Calculated properties

Q: What does r²SCAN give for FeNi6Ge (iron nickel germanide) [Fm-3m]?
A: The volume is 11 Å³/atom.

Q: What does r²SCAN give for ZrSi2O6 [C2/c]?
A: The lattice thermal conductivity along a at 300 K by the Boltzmann equation in r2SCAN is 8.07 W/(m K), the lattice thermal conductivity along b at 300 K by the Boltzmann equation in r2SCAN is 8.11 W/(m K), the lattice thermal conductivity along c at 300 K by the Boltzmann equation in r2SCAN is 12.19 W/(m K), the free path beyond which half of the heat is carried at 300 K by the Boltzmann equation in r2SCAN is 41.1 nm, the mean lattice thermal conductivity with one isotope of each element at 300 K by the Boltzmann equation in r2SCAN is 9.31 W/(m K) and the share of the heat-carrying phonons' scattering that is by four-phonon collisions at 300 K by the Boltzmann equation in r2SCAN is 14.0 %.

Task: estimate the r²SCAN result for RhIrB (rhodium iridium boride) [Pnma].
Answer: bulk modulus 278 GPa

Task: estimate the HSE result for SnBe2SiP4 [I-4].
Answer: energy of formation -0.4 eV/atom

Task: estimate the r²SCAN result for the Y-Pt-Au compound YPt2Au3 [P-62m].
Answer: bulk modulus 112 GPa

Task: estimate the Eliashberg theory (on r2SCAN's linear response, with PBEsol's spin-orbit correction) result for Hf3AlC (hafnium aluminum carbide) [Cmcm].
Answer: Sommerfeld coefficient γ in r2SCAN, with any correction for spin-orbit coupling 7.77 mJ/(mol K²), superconducting temperature by anisotropic Eliashberg theory in r2SCAN, with any correction for spin-orbit coupling 0.2 K, electron-phonon coupling λ 0.37, superconducting temperature by isotropic Eliashberg theory in r2SCAN, with any correction for spin-orbit coupling 0.2 K, London penetration depth without defects in r2SCAN, with any correction for spin-orbit coupling 57 nm and coherence length without defects in r2SCAN, with any correction for spin-orbit coupling 2887 nm

Task: estimate the r2SCAN+rVV10 result for CdAg2SiSeS3 [Cm].
Answer: static permittivity 9

Q: What does r²SCAN give for HgCd4S5 (mercury cadmium sulfide) [R3m]?
A: The lattice thermal conductivity in its best direction at 300 K by the Boltzmann equation in r2SCAN is 3.24 W/(m K).

Q: What does r2SCAN+rVV10 give for InGa2Te3 (indium gallium telluride) [C2/m]?
A: The density is 5.48 g/cm³, the energy above competing phases is 18 meV/atom and the cohesive energy is 3.11 eV/atom.

Task: estimate the r²SCAN result for orthorhombic Ni2SrP2 (102) (non-spin-polarized).
Answer: surface energy 0.9 J/m2

Task: estimate the GGA-PBEsol result for Ti6N5 [C2/m].
Answer: net moment 0.0 μB/atom

Task: estimate the r²SCAN result for InCr3Re2Se8 (indium chromium rhenium selenide) [R-3m].
Answer: energy of formation -0.3 eV/atom

Task: estimate the isotropic Eliashberg theory in r2SCAN result for Cu7Ge3 (copper germanide) [C2/m].
Answer: superconducting temperature by isotropic Eliashberg theory 0.2 K

Task: estimate the r2SCAN, from the optical spectrum result for Hf2Te (hafnium telluride) [C2/m].
Answer: plasma energy of the free electrons 2.31 eV

Task: estimate the B3LYP result for SiSeS [P21/c].
Answer: volume 47 Å³/atom

Task: estimate the r2SCAN+rVV10 result for MgZn4Se5 (magnesium zinc selenide) [P3m1].
Answer: net moment 0.0 μB/atom